First-principles data

Within r²SCAN, TiNiAs in P-62m is found to have a Fermi-level density of states of 0.17 per eV per atom.

hexagonal AsC2SiTa4 in P-6m2, #187 was studied in r²SCAN, where its Fermi-level density of states equals 0.23 per eV per atom.

Within r²SCAN, orthorhombic GeLuPd in Imm2, #44 is found to have a Fermi-level density of states of 0.33 per eV per atom.

Within r²SCAN, hexagonal AsHf3P2 in P6_3/mmc, #194 is found to have a Fermi-level density of states of 0.40 per eV per atom.

Within r²SCAN, orthorhombic AuNNi3 in Pmmm, #47 is found to have a Fermi-level density of states of 0.58 per eV per atom.

orthorhombic GaYZr2 in Cmcm, #63 was studied in r²SCAN, where its Fermi-level density of states equals 0.95 per eV per atom.

rhombohedral BaCaMg17 in R3m, #160 was studied in r²SCAN, where its Fermi-level density of states equals 0.48 per eV per atom.

monoclinic Au2Cu2Zn7 in C2/m, #12 was studied in r²SCAN, where its Fermi-level density of states equals 0.20 per eV per atom.

orthorhombic Ca6In5Zn in Cmmm, #65 was studied in r²SCAN, where its Fermi-level density of states equals 0.43 per eV per atom.

tetragonal As2AuSc in P4/nmm, #129 was studied in r²SCAN, where its Fermi-level density of states equals 0.33 per eV per atom.

tetragonal AsBi4Y5 in I4/mmm, #139 was studied in r2SCAN+rVV10, where its Fermi-level density of states equals 0.11 per eV per atom.

Within r²SCAN, rhombohedral C2HfSc2 in R-3m, #166 is found to have a Fermi-level density of states of 0.41 per eV per atom.

Within r²SCAN, Ca2LaSi6 in P6/mmm is found to have a Fermi-level density of states of 0.52 per eV per atom.

orthorhombic Ba2OSnSr in Imma, #74 was studied in r2SCAN+rVV10, where its Fermi-level density of states equals 0.016 per eV per atom.

Within r²SCAN, orthorhombic Ba3Ga2Zn in Cmmm, #65 is found to have a Fermi-level density of states of 0.76 per eV per atom.

monoclinic GeSe4Sn3 in P2/c, #13 was studied in r2SCAN+rVV10, where its Fermi-level density of states equals 0.006 per eV per atom.